Computed values

With hybrid DFT (HSE06), we obtain for Tc on Hf's site in monoclinic HfO2 (P21/c) (charge +2, spin 1/2, about C1 symmetry, nucleus: Hf with 7 O at 2.04 to 2.25 Å, 3.42 Å from the atom with the most spin) (remark: hardly checked against measurements for such a metal; the isotropic part lacks core polarization) a Hf-177 isotropic HFCC of 19.7 MHz and an axial part (A∥ − A_iso)/2 of the ¹⁷⁷Hf hyperfine tensor of 1.65 MHz. With r2SCAN on HSE06 geometries, we obtain for Y(Zr)–C(O) in ordered Hf₀.₅Zr₀.₅O₂ (Pc) (polar orthorhombic phase, Hf and Zr in alternate (001) planes, charge 0, spin 1/2, on the O site with 2 Hf and 1 Zr at a mean 2.11 Å, about C1 symmetry, nucleus: Hf with 6 O at 2.05 to 2.24 Å and 1 C at 2.17 Å, 2.17 Å from the atom with the most spin) (remark: this charge is never the stable one; the isotropic part lacks core polarization) a Hf-177 isotropic HFCC of -16.8 MHz and an axial part (A∥ − A_iso)/2 of the ¹⁷⁷Hf hyperfine tensor of -0.62 MHz.